| crystal | space group | case | functional | electron affinity [eV] |
|---|---|---|---|---|
| GeO4Si | Cmmm | (010) slab, 9.3 Å film | HSEsol | 5.4 |